First-principles data

Mo (space group Im-3m), P trapped at a vacancy, P next to 14 Mo by RPBE on rescaled r2SCAN geometries (remark: not checked against measurements) -> binding energy of interstitial P to the vacancy (positive if they attract, without zero-point energy) 6.37 eV, binding energy of interstitial P to the vacancy (positive if they attract, with zero-point energy from r2SCAN) 6.43 eV
amorphous InGaZnO4 of low density (4.75 g/cm³), Zn atom (bonded to 4 O; 2.77 Å from the defect) at interstitial H (charge -1; as a hydroxyl; nearest metals In at 2.5 Å, Zn at 2.6 Å, In at 2.8 Å, Zn at 2.8 Å and Zn at 2.8 Å) by r²SCAN (remark: such values missed their lab check; a learned potential made the glass; metals trap two of the electrons, and in HSE06 such forms are almost never as stable as charge +1; includes a lasting rearrangement of the glass) -> quadrupole coupling C_Q of ⁶⁷Zn -14.2 MHz, field-gradient asymmetry η 0.61
zinc blende boron phosphide, point defect Cl_{P}, +2 charge state, excluding phonon scattering by free carriers by HSE06 (partly with r2SCAN force constants) + T-matrix and Boltzmann transport (remark: the same calculation in r2SCAN missed its lab check on dopants that give free carriers; from a small supercell, whose images affect the defect strongly) -> lattice thermal conductivity at 300 K (1e17 defects/cm³) 531 W/(m K), lattice thermal conductivity at 300 K (1e18 defects/cm³) 502 W/(m K), lattice thermal conductivity at 300 K (1e19 defects/cm³) 386 W/(m K), lattice thermal conductivity at 300 K (1e20 defects/cm³) 187 W/(m K), lattice thermal conductivity at 300 K (1e21 defects/cm³) 66.6 W/(m K)
a free-standing (101) film of 7 cation layers cut from non-polar orthorhombic (Pbcn) Hf0.5Zr0.5O2, indexed on a 4.9 × 5.7 × 5.2 Å cell, Hf and Zr in alternate planes, bare by r2SCAN+rVV10 (remark: the same calculation in HSE06 missed its lab check; the k-mesh can miss a band edge) -> ionisation energy (from the bulk band edge, mean of both faces) 7.07 eV
the reaction cyclo[CCHCH(O)CHCHCH]* + O* → cyclo[CCCH(O)CHCHCH]* + OH* on Ru(10-15) by harmonic transition-state theory on optB88-vdW//rev-vdW-DF2 (remark: the same calculation in rev-vdW-DF2 missed its lab check on barriers) -> log10 of the forward rate constant in s⁻¹ (200 °C, per site at unit coverages) -0.1, log10 of the forward rate constant in s⁻¹ (300 °C, per site at unit coverages) 2.3, log10 of the forward rate constant in s⁻¹ (400 °C, per site at unit coverages) 4.0, log10 of the backward rate constant in s⁻¹ (300 °C, per site at unit coverages) 1.7
low quartz (silica), vanadium-for-silicon substitution by r2SCAN with HSE06 band edges (remark: less sure for a partly filled d or f shell; the host's gap may be too narrow; this method missed its lab check) -> transition level above valence band (+1/0) 3.33 eV, transition level below conduction band (+1/0) 4.46 eV, transition level above valence band (0/-1) 5.19 eV, transition level below conduction band (0/-1) 2.61 eV
V-doped 2H-MoSe₂ (P63/mmc) with 2% of Mo sites substituted (3.2×10²⁰ cm⁻³), layered bulk crystal, periodic neutral dopants, pristine r2SCAN+rVV10 cell, no SOC by LAK on r2SCAN+rVV10 geometries (remark: not checked against measurements) -> Fermi level below the valence band edge (undoped host with as many holes in rigid bands) 0.182 eV, density of states at the Fermi level (undoped host with as many holes in rigid bands) 2.7e+21 per eV per cm³
free-standing (101) slab of polar orthorhombic (Pca21) HfO₂ with 8 cation layers, c as the polar axis, uptake of 3 NH₃ per surface in a 36 Å² cell by r2SCAN+rVV10 (remark: the same calculation in HSE06 missed its lab check; it may have no barrier to the lower form; some molecules are loosely bound and turn easily; sensitive to the arrangement of H; only metastable; the k-mesh can miss a band edge) -> ionisation energy (from the bulk band edge, polarization's positive face) 4.19 eV, ionisation energy (from the bulk band edge, polarization's negative face) 6.69 eV
H/Ir(111) with 23.6 H atoms nm⁻² adsorbed on the originally clean surface, removal of one surface atom as IrH(g), surface unit cell of 0.76 nm² by r2SCAN+rVV10 (remark: not checked against measurements; an upper bound) -> removal energy (at the easiest site found, with any ligands taken from the surface) 6.67 eV
interstitial O at the (011) twin boundary in MnP-type NiSi, 3.01 solute atoms per nm² by r2SCAN + Landauer transport (remark: this method missed its lab check on pure metals' clean boundaries; may not be converged) -> specific resistance added to the clean boundary's -0.030 fΩ m², specific resistance 1.81 fΩ m², mean electron reflection probability 50.5 %, Landauer conductance per area 0.2790 ×10¹⁵ S/m²
zinc blende Al0.67Sc0.33N with Mg on 2.08% of the cation sites and Ti on 2.08% of the cation sites, stress-free, one quasi-random Al30Sc16TiMgN48 cell by HSE06 on r2SCAN+rVV10 geometries (remark: this method missed its lab check) -> calculated band gap (counting any defect levels) 3.72 eV
solid Ag(C8H23Si3)(C11H20N2) (C8H23Si3 has SMILES CC[Si-]([Si](C)(C)C)[Si](C)(C)C, C11H20N2 has SMILES CC(C)(C)n1[c-][n+](C(C)(C)C)cc1), P1̄ phase, molecular solid, 2 formula units in each primitive cell by rev-vdW-DF2 (remark: this method missed its lab check on differences between like compounds; melting and decomposition are ignored; this method overstates metal-organics' vapor pressures, on average over tenfold; a very soft mode may overstate the entropy and pressure; this functional's sublimation energies depend on the pseudopotentials) -> log10 of the vapor pressure in Pa (25 °C) -7.2, log10 of the vapor pressure in Pa (125 °C) -0.5, log10 of the vapor pressure in Pa (175 °C) 1.8, log10 of the vapor pressure in Pa (225 °C) 3.5, sublimation temperature at a vapor pressure of 1 Torr 458 K